Stillinger-Weber (force field) predicts that rhombohedral Cd₂ZnHgS₂Se₂ (R3m) ((2,2) superlattice) has a volume per atom of 25.1 Å³ per atom.
DFT-HSE06 predicts that a sheet of GeC (germanium carbide) (double layer, interlayer rotation 180°, C at the Ge top site) has a CBM depth below vacuum of 2.70 eV.
DFT-r2SCAN gives hexagonal InGaO₃ a direction-averaged hole mass m_h (harmonic mean) of 1.605 m_e.
PET-MAD-S 1.6 (machine-learned potential) predicts that tetragonal CuAuAgIn (P4/mmm) ((2,2) superlattice) has a ΔH_f of -0.04 eV/atom.
DFT-PBE predicts that monoclinic Ta₂Nb₄C₃N₃ (Pc) ((2,2) superlattice) has a DOS near E_F (about ±0.4 eV) of 0.525 states/eV per atom.
PET-MAD-S 1.6 (machine-learned potential) gives NbSF2 (P4/mmm) a stiffness matrix element C44 of 25.18 GPa and a highest phonon frequency at q = 0 for the cell used in the calculation of 508.1 cm⁻¹.
PET-OMAD-S (machine-learned potential) gives cubic ScAg₂Al (Fm-3m) a ΔH_f of -0.36 eV/atom.
DFT (LDA) predicts that a sheet of WTe₂ (tungsten(IV) telluride) (bilayer, one layer rotated by 180°, Te at the hollow site) has an ionization potential of 4.24 eV.